HSE06 hybrid DFT predicts that wurtzite-phase AlN in which 25% of the cations are replaced by magnesium and 25% by hafnium, with the substituents filling neighboring basal cation layers one by one (variable-cell relaxation to zero stress, Al24Mg12Hf12N48 supercell, single-domain state) (remark: not checked against measurements) has an elastic tensor component C11 of 277 GPa, an elastic tensor component C12 of 111 GPa, an elastic tensor component C13 of 118 GPa, an elastic tensor component C33 of 238 GPa and an elastic tensor component C44 of 69 GPa. r2SCAN meta-GGA gives Hf0.5Zr0.5O2:(Sc,V) in the polar Pca2₁ phase, on 9.38% and 9.38% of cation sites respectively (no applied stress, random alloy modelled by one Hf13Zr13Sc3V3O64 SQS, single-domain, axis convention: 1 the longest axis, 3 parallel to P on the fluorite-referenced branch) (remark: not checked against measurements) an elastic tensor component C11 of 281 GPa, an elastic tensor component C22 of 345 GPa, an elastic tensor component C33 of 354 GPa, an elastic tensor component C23 of 118 GPa, an elastic tensor component C13 of 72 GPa and an elastic tensor component C12 of 101 GPa. GGA-PBEsol predicts that polar orthorhombic (Pca21) Hf0.75Zr0.25O2 with Si on 6.25% of the cation sites (stress-free, one quasi-random Hf23Zr7Si2O64 cell, single domain, axis 1 the long one and 3 along the polarization as counted from fluorite) (remark: not checked against measurements) has an elastic tensor component C11 of 292 GPa, an elastic tensor component C22 of 370 GPa, an elastic tensor component C33 of 364 GPa, an elastic tensor component C23 of 132 GPa, an elastic tensor component C13 of 85 GPa and an elastic tensor component C12 of 122 GPa. r²SCAN+rVV10 gives Hf0.5Zr0.5O2:(Y,P) in the polar Pca2₁ phase, on 3.12% and 3.12% of cation sites respectively (no applied stress, random alloy modelled by one Hf15Zr15YPO64 SQS, single-domain, axis convention: 1 the longest axis, 3 parallel to P on the fluorite-referenced branch) (remark: not checked against measurements) an elastic tensor component C11 of 349 GPa, an elastic tensor component C22 of 369 GPa, an elastic tensor component C33 of 363 GPa, an elastic tensor component C23 of 133 GPa, an elastic tensor component C13 of 114 GPa and an elastic tensor component C12 of 138 GPa. GGA-PBEsol gives HfO2:(Y,H) in the polar Pca2₁ phase, 3.12% cation-site Y and 1.56% anion-site H (no applied stress, random alloy modelled by one Hf31YO63H SQS, single-domain, axis convention: 1 the longest axis, 3 parallel to P on the fluorite-referenced branch) (remark: not checked against measurements) an elastic tensor component C11 of 385 GPa, an elastic tensor component C22 of 393 GPa, an elastic tensor component C33 of 384 GPa, an elastic tensor component C23 of 130 GPa, an elastic tensor component C13 of 118 GPa and an elastic tensor component C12 of 151 GPa. r²SCAN+rVV10 gives polar orthorhombic (Pca21) ZrO2 with Ge on 6.25% of the cation sites and Sn on 6.25% of the cation sites (stress-free, one quasi-random Zr28Ge2Sn2O64 cell, single domain, axis 1 the long one and 3 along the polarization as counted from fluorite) (remark: not checked against measurements) an elastic tensor component C11 of 241 GPa, an elastic tensor component C22 of 362 GPa, an elastic tensor component C33 of 367 GPa, an elastic tensor component C23 of 124 GPa, an elastic tensor component C13 of 65 GPa and an elastic tensor component C12 of 94 GPa. HSE06 hybrid DFT gives w-GaN:Fe with Fe at 4.17% of cation sites (zero pressure, one Ga46Fe2N48 SQS, single-domain state) (remark: not checked against measurements) an elastic tensor component C11 of 362 GPa, an elastic tensor component C12 of 134 GPa, an elastic tensor component C13 of 100 GPa, an elastic tensor component C33 of 394 GPa and an elastic tensor component C44 of 98 GPa. GGA-PBEsol gives polar orthorhombic (Pca21) ZrO2 with Ga on 12.5% of the cation sites and compensating vacancies on 3.12% of the O sites ((111) film at 0% biaxial strain, one quasi-random Zr28Ga4O62 cell, single domain, axis 1 the long one and 3 along the polarization as counted from fluorite) (remark: not checked against measurements; the polar phase is strongly distorted) an elastic tensor component C11 of 283 GPa, an elastic tensor component C22 of 344 GPa, an elastic tensor component C33 of 353 GPa, an elastic tensor component C23 of 124 GPa, an elastic tensor component C13 of 92 GPa and an elastic tensor component C12 of 127 GPa. HSE06 hybrid DFT gives Hf0.5Zr0.5O2:(Ca,Ta) in the polar Pca2₁ phase, on 3.12% and 6.25% of cation sites respectively (no applied stress, random alloy modelled by one Zr15Hf14Ta2CaO64 SQS, single-domain, axis convention: 1 the longest axis, 3 parallel to P on the fluorite-referenced branch) (remark: not checked against measurements) an elastic tensor component C11 of 352 GPa, an elastic tensor component C22 of 403 GPa, an elastic tensor component C33 of 395 GPa, an elastic tensor component C23 of 129 GPa, an elastic tensor component C13 of 100 GPa and an elastic tensor component C12 of 134 GPa.